Simulation summary

Zr₃NbCu₂ (P4/mmm), scandium incorporated on the niobium sublattice (Sc_{Nb}), 1/4 substitution | SG4 | energy of substitution: 0.01 eV
Nb5Mo4Ru (P4/mmm), (110) surface, 4.5 Å film | PBEsol | surface energy σ: 2.78 J/m²
Ga₅BAs₆ (Pm) | PBEsol | volume: 21.0 Å^3/atom
Cs₂PdH₆ (Fm3̄m) | PBEsol | Hill shear modulus: 5.55 GPa | modulus of elasticity (Hill average): 14.66 GPa | elastic constant C11: 20.86 GPa | elastic constant C12: 9.91 GPa | elastic constant C44: 5.61 GPa | polycrystalline Poisson's ratio ν (Hill average): 0.320